DFT results

* Cl/Ge(111), reaction PH3(g) + Cl* → PH2* + HCl(g) (exchange with a surface group; the two bonds swap partners) at a surface Ge atom, 1.25 nm² slab cell: r2SCAN+rVV10 (remark: the saddle covers only a later part of the step) transition-state interatomic distance of the P–Ge bond made in the reaction 2.34 Å, transition-state interatomic distance of the H–Cl bond made in the reaction 1.62 Å, transition-state interatomic distance of the P–H bond broken in the reaction 1.57 Å, transition-state interatomic distance of the Ge–Cl bond broken in the reaction 3.41 Å, lower bound on the magnitude of the imaginary frequency at the transition state 559 cm^-1
* clean, fully strained Si0.75Ge0.25(001)-2×1, lattice-matched in plane to Si (strain −1.0%), reaction PH3(g) → PH2* + H* (dissociative adsorption) at the two atoms of one dimer (bare Ge and bare Ge), 2.36 nm² slab cell: r2SCAN+rVV10 (remark: one random arrangement of the alloy) transition-state interatomic distance of the P–Ge bond made in the reaction 2.35 Å, transition-state interatomic distance of the H–Ge bond made in the reaction 1.94 Å, transition-state interatomic distance of the P–H bond broken in the reaction 1.64 Å, lower bound on the magnitude of the imaginary frequency at the transition state 904 cm^-1